First-principles data

compound, space group, case, method, cell volume per atom [Å^3/atom]
CaMg2Te3, Immm, -, DFT-r2SCAN, 28
rhombohedral LaH2I, R-3m, -, HSE06+D3(BJ), 20
Pd6CuAu2Zn3, Cmmm, at 20 GPa, DFT-r2SCAN, 13
orthorhombic TaRh, Pnma, -, DFT-PBEsol, 16
tetragonal ScNbMoGa, P4mm, +0.5% (110) biaxial strain, DFT-r2SCAN, 18
tetragonal Cs3Ag2Cl2Br3, I4/mmm, uniaxially strained by +2% along [110], r²SCAN+SOC, 38
cubic Ba2ZrSnO6, Fm-3m, -, rigid-ion Morse (force field), 14
monoclinic OsInOCl4, C2/m, -, r²SCAN+rVV10, 21
orthorhombic Zn2SeTe, Pmc21, -, PET-OMat-S (machine-learned potential), 27
tetragonal Ru3Pt2Ni, P4/mmm, +1.5% (100) biaxial strain, mBEEF, 13
tetragonal Zr6Ti4CuAg, I4/mmm, -, HISS, 20
monoclinic ZrVS4, P2/m, -, rVV10, 20
rhombohedral Ba2NF, R-3m, +0.8% (0001) biaxial strain, BLYP, 25
tetragonal Pt5Cd, P4/mmm, -, DFT-HSE06, 16
tetragonal SrZn2GaSi, I4mm, -, PET-OMat-S (machine-learned potential), 20
monoclinic Pb2Cd2S3Te, Pm, -, HISS, 30